| compound | system | method | remark | log10 of the reverse rate constant in s⁻¹ at 250 °C |
|---|---|---|---|---|
| bare W(110) | reaction Hf(NMe2)4 → C8H23HfN4* + H* (by C-H scission; Hf(NMe2)4 = tetrakis(dimethylamido)hafnium) at a full inhibitor layer of 3-hexyne (bound by hexyne → C6H9* + ½ H2; 3.4 per nm²), 1.48 nm² cell, gas at 10 Pa | transition-state theory on r2SCAN+rVV10 | not checked against measurements; a product has no bond to the surface, and might desorb; an unconfirmed saddle; with estimated vibrations | 3.7 |